Simulation summary

Within r²SCAN, Li3Mg2RuO6 (space group C2/m) is found to have an energy of formation of -2.2 eV per atom.
Within r²SCAN, LaCoC (space group P6_3/mmc) is found to have a density of 5.54 g/cm³, an energy above competing phases of 103 meV/atom and a cohesive energy of 5.54 eV/atom.
TaCo8 (space group I4/mmm) (NM calculation) was studied in r²SCAN, where its energy of formation equals 0.3 eV per atom.
Within r²SCAN+rVV10, Pb2CdCl6 (space group Pmc2_1) is found to have an energy of formation of -1.4 eV per atom.
KSnSb (space group P63mc) was studied in HSE06, where its theoretical least direct gap equals 0.78 eV.
Within r²SCAN+U, Sr2Co2O5 (space group Pmmm) is found to have a density of 5.41 g/cm³.
Within HSE06, CoMn2O4 (space group I41/a) is found to have a band gap by HSE06 of 1.92 eV.
RbNaZrF6 (space group Immm) was studied in r²SCAN, where its density equals 3.45 g/cm³, its energy above competing phases equals 22 meV/atom and its cohesive energy equals 5.06 eV/atom.
Within HSE06, Na2ZnS2 (space group Ibam) is found to have a theoretical least direct gap of 3.57 eV.
Within r²SCAN0, NaLiCl2 (space group P-4m2) is found to have a theoretical band gap of 7.6 eV.
NaMgSb (space group P4/nmm) was studied in PBE, where its net moment equals 0.0 μB per atom.
Pb2LuNbO6 (space group R3) was studied in HSE06, where its theoretical least direct gap equals 4.01 eV.
Mg3CdSe4 (space group P-43m) was studied in r²SCAN+rVV10, where its energy of formation equals -1.3 eV per atom.
KZn4P3 (space group R-3m) was studied in r²SCAN+rVV10, where its shear modulus equals 37 GPa and its Young's modulus equals 92 GPa.
Within PBE, LuCo5 (space group P6/mmm) is found to have a net moment of 1.2 μB per atom.
Experiment gives Be (hcp, P63/mmc) a shear modulus of 145 GPa (polycrystal, 298 K, hot extruded from powder, textured, torsion test) and a Young's modulus of 290 GPa (298 K). Be (space group P6_3/mmc) (NM calculation) was studied in PBE, where its shear modulus equals 151 GPa and its Young's modulus equals 321 GPa.
NaLi2As (space group Pnma) was studied in r²SCAN+rVV10, where its net moment equals 0.0 μB per atom.
When Co (hcp, P63/mmc) is measured, the saturation magnetisation is 1.787 T (298 K). When Co (phase not stated) is measured, the ordered moment is 1.71 μB (for Co, net of 3d and 4s parts, neutron diffraction). Within r²SCAN, Co (space group P6_3/mmc) is found to have a largest atomic moment of 1.93 μB, a magnetisation of 1.96 T, a size of the spin polarisation at Fermi level of 67 % and a lead of parallel spins over the best other order of 67 meV per magnetic atom.
Within r²SCAN, VP4 (space group C2/c) is found to have a volume of 17 Å³ per atom.
Within r²SCAN+rVV10, Ag2UCl6 (space group P-6) is found to have a bulk modulus of 49 GPa.
Within r²SCAN+rVV10, Cs4CaCdSe4 (space group I222) is found to have a volume of 39 Å³ per atom.
EuMnCl4 (space group Cmcm) was studied in PBE, where its volume equals 31 Å³ per atom.
MnGeO2 (space group C2/c) was studied in r²SCAN+U, where its theoretical band gap equals 2.1 eV.
Within r²SCAN, Y3Co3Sb4 (space group Fdd2) is found to have a net moment of 0.0 μB per atom.